Calculated properties

At the r2SCAN+rVV10 level, Sc6GaS4 [Cmcm] shows a bulk modulus of 98 GPa.

At the r2SCAN+U+rVV10 level, Ba1 Ni1 O5 Y2 [Immm, orthorhombic] shows a smallest principal effective mass of holes of 0.70 m₀, a hole effective mass in the heaviest direction of 8.65 m₀, a splitting between the spin-up and spin-down valence band maxima of 0.00 eV and a separation ΔE between the top valence band and the next lower band at the hole band edge of 0.58 eV.

At the r2SCAN+rVV10 level, a (0001) slab of Pb2 Sb2 Te5 [P3̄m1, trigonal] shows an ionisation energy of 5.35 eV.

At the DFT-r2SCAN level, a (0001) slab of Gd2 Ni7 [R3̄m, rhombohedral] shows an energy of adsorption of H₂O (r²SCAN meta-GGA) of -0.86 eV, an energy of adsorption of NH₃ (r²SCAN meta-GGA) of -0.92 eV and a r2SCAN adsorption energy difference (H₂O minus NH₃) of 0.063 eV.

According to r2SCAN+D4, Ir1 Mo1 Nb1 S7 [C2/m, monoclinic] (nonmagnetic calculation) has a mean atomic volume of 18.4 Å3/atom.

At the r2SCAN+rVV10 level, Ba1 O2 Pb2 Te1 [P2₁/m, monoclinic] shows an E_f of -1.62 eV per atom.

According to DFT-r2SCAN, xenotime-type LuPO₄ has a depth of the hole polaron level of 1.60 eV and a self-trapping energy of the hole polaron of 0.509 eV.

At the DFT-r2SCAN level, a (011̄1) slab of Ir1 Pt2 [P3̄m1, trigonal] shows a surface energy of 1.84 J/m^2.

At the r2SCAN+rVV10 level, orthorhombic Ca₂Si shows an elongation of the Wulff shape of 1.02, an ECS flatness of 1.02, a fractional area of the dominant set of symmetry-equivalent faces on the Wulff polyhedron of 15 %, an area-weighted mean surface energy from the Wulff construction of 0.916 J/m^2, a formation energy of a 5 nm nanoparticle of -0.361 eV per atom and a sphericity of the Wulff shape of 0.96.

According to DFT-r2SCAN, Ba1 Na1 O3 Tl1 [C2/c, monoclinic] has a mass density of 7.02 g/cm3, a formation energy ΔE_cp relative to the most competing phases of -1 meV/atom and a cohesive energy (E_coh) of 4.02 eV per atom.

At the DFT-r2SCAN level, AuSbSO2F6 [P21/c] shows a bulk modulus of 9 GPa.

At the RPBE level, the (221) surface of W5Pt3 [Cmmm] (remark: on (221), nearest to W, at a higher saddle than the lowest, with the bond at 1.15 Å) shows a transition-state energy E_TS for dissociative adsorption of N₂ with the RPBE functional of -0.252 eV.

According to DFT-r2SCAN, a (211) slab of O1 Sn1 Ti3 [Pm3̄m, cubic] has a surface energy of 1.39 J/m^2.

At the r2SCAN+rVV10 level, Mo3 Se4 [R3̄, rhombohedral] shows a mass density of 6.70 g/cm3, a formation energy ΔE_cp relative to the most competing phases of 55 meV/atom, a cohesive energy (E_coh) of 4.71 eV per atom and a DOS at the Fermi level of 0.66 per eV per atom. In the lab, it shows a density of 6.8 g/cm³ (X-ray density from lattice parameters).

According to r2SCANh, Ca7 Li1 O48 Si8 Te8 [P1, triclinic] has an E_f of -2.22 eV per atom.

According to DFT-r2SCAN, interstitial H in Hf3Cu4Si2 [P-62m] has an interstitial hydrogen binding energy of -0.02 eV, a ΔV on adding one H atom of 1.8 Å^3 and a change in total magnetic moment of the cell on adding one H atom of 0.00 μB.

According to DFT-HSE06, Mg2 P2 Zn1 [P3m1, trigonal] has a calculated bandgap of 1.65 eV.

According to DFT-r2SCAN, the (130) surface of AgPtAsS2 [Cmc21] has a surface energy of 0.67 J/m^2.

According to r2SCAN+rVV10, As1 La1 S1 [Pnma, orthorhombic] has an E_f of -1.93 eV per atom.

According to DFT-r2SCAN, Gd2Mo3O12 [C2/c] has a mass density of 5.64 g/cm3, a formation energy ΔE_cp relative to the most competing phases of -20 meV/atom and a cohesive energy (E_coh) of 6.17 eV per atom. In the lab, Gd2Mo3O12 (phase not stated) shows a density of 4.58 g/cm³ (single crystal).

At the r2SCAN+rVV10 level, Ag2 Ge1 Hg1 S3 Se1 [Cm, monoclinic] shows an elongation of the Wulff shape of 1.08, an ECS flatness of 1.042, a fractional area of the dominant set of symmetry-equivalent faces on the Wulff polyhedron of 29 % and a sphericity of the Wulff shape of 0.93.

At the DFT-r2SCAN level, a (115) slab of B1 Cr2 [Fddd, orthorhombic] shows a surface energy of 3.39 J/m^2.

According to G₀W₀@r2SCAN (with r2SCAN's spin-orbit coupling added), Mg3 N4 W1 [Pmn2₁, orthorhombic] has a smallest direct bandgap in single-shot GW (G₀W₀) with spin–orbit effects of 5.39 eV and a calculated energy of the minimum direct gap above E_g in G₀W₀ with SO coupling of 0.21 eV.

According to DFT-r2SCAN, a (101̄1) slab of Ga3 Nb1 Zn3 [R3̄m, rhombohedral] has a surface energy of 1.19 J/m^2.

According to DFT-HSE06, Ba8 Ge7 O24 Si1 [P1, triclinic] has a calculated SOC-corrected band gap of 5.45 eV, a mass density of 4.91 g/cm3 and a formation energy ΔE_cp relative to the most competing phases of 26 meV/atom.

At the DFT-r2SCAN level, Hf2 Ir1 Mn3 [R3̄m, rhombohedral] shows a mass density of 12.43 g/cm3, a formation energy ΔE_cp relative to the most competing phases of -39 meV/atom, a cohesive energy (E_coh) of 5.43 eV per atom and a DOS at the Fermi level of 0.72 per eV per atom.

According to DFT-r2SCAN, a (011̄5) slab of Al7 Ca2 [R3̄m, rhombohedral] has a surface energy of 0.92 J/m^2.

According to DFT-PBEsol, Co1 Ni3 Si4 [Pm, monoclinic] has a bulk modulus of 194 GPa.

According to RPBE, Cu5 In1 Pt6 [C2/m, monoclinic] (slab: large) (remark: +1.17 eV and +0.81 eV on other faces) has an adsorption energy of atomic oxygen at the GGA-RPBE level of 1.189 eV.

At the G₀W₀@r2SCAN level, Ga1 O6 Sr2 Ta1 [I4/m, tetragonal] shows a calculated smallest vertical QP gap minus fundamental QP gap (G₀W₀ without e–h interaction) of 0.00 eV.

According to DFT-r2SCAN, Ni1 Rh1 Sr2 [Amm2, orthorhombic] has an E_f of -0.14 eV per atom.

According to r2SCAN+rVV10, In1 Na1 O8 W2 [P2/c, monoclinic] has an electron DOS mass of 10.69 m₀, a hole DOS mass of 7.14 m₀, a minimum interband spacing to the next-higher band over near-edge electron states of 0.03 eV, a lightest principal electron mass of 3.60 m₀, a splitting between the spin-up and spin-down conduction band minima of 0.00 eV and an energy separation to the next conduction band at the CBM of 0.26 eV.